{"formula": "YNiP₂", "sg": "I4̄m2", "case": "(103) facet", "xc": "DFT-r2SCAN", "remark": "on the Ni side of (103), S next to Y, H to P and Y", "activation barrier Ea for H₂S(ads) dissociation calculated with the r2SCAN functional [eV]": 0.10, "r2SCAN saddle-point energy for H₂S dissociation [eV]": -0.55}
{"formula": "Pd₃₀Rh₆Te₂₃", "sg": "P1", "case": "(001) facet", "xc": "DFT-r2SCAN", "remark": "on the first side of (001), next to Pd", "activation barrier Ea for H₂S(ads) dissociation calculated with the r2SCAN functional [eV]": 0.63, "adsorption energy ΔE_ads of H₂S dissociated into neighboring fragments, calculated with r2SCAN [eV]": -0.15}
{"formula": "Co5Ni2", "sg": "C2/m", "case": "(112) surface", "xc": "DFT-r2SCAN", "remark": "on (112), S nearest to Co and Ni, H to Co", "activation barrier Ea for H₂S(ads) dissociation calculated with the r2SCAN functional [eV]": 0.11, "r2SCAN saddle-point energy for H₂S dissociation [eV]": -0.55}
{"formula": "Mn3Pd5CuPb", "sg": "Pmm2", "case": "(001) surface", "xc": "DFT-r2SCAN", "remark": "on the second side of (001), S next to Pb and Pd, H to Pd", "activation barrier Ea for H₂S(ads) dissociation calculated with the r2SCAN functional [eV]": 0.25, "dissociative adsorption barrier of gas-phase H₂S (r2SCAN) [eV]": 0.06, "r2SCAN saddle-point energy for H₂S dissociation [eV]": 0.06}
{"formula": "CoNi2", "sg": "P63/mmc", "case": "(0001) surface", "xc": "DFT-r2SCAN", "remark": "on (0001), nearest to Ni", "activation barrier Ea for H₂S(ads) dissociation calculated with the r2SCAN functional [eV]": 0.08, "r2SCAN saddle-point energy for H₂S dissociation [eV]": -0.4}
{"formula": "rammelsbergite (NiAs2)", "sg": "Pnnm", "case": "(101) surface", "xc": "DFT-r2SCAN", "remark": "on (101), S next to Ni, H to As", "activation barrier Ea for H₂S(ads) dissociation calculated with the r2SCAN functional [eV]": 0.30, "dissociative adsorption barrier of gas-phase H₂S (r2SCAN) [eV]": 0.17, "adsorption energy ΔE_ads of H₂S dissociated into neighboring fragments, calculated with r2SCAN [eV]": -0.02, "r2SCAN saddle-point energy for H₂S dissociation [eV]": 0.17}
{"formula": "MnPd₅Cd₄", "sg": "P2/m", "case": "(001) facet", "xc": "DFT-r2SCAN", "remark": "on the second side of (001), next to Pd", "activation barrier Ea for H₂S(ads) dissociation calculated with the r2SCAN functional [eV]": 0.35, "r2SCAN saddle-point energy for H₂S dissociation [eV]": -0.03}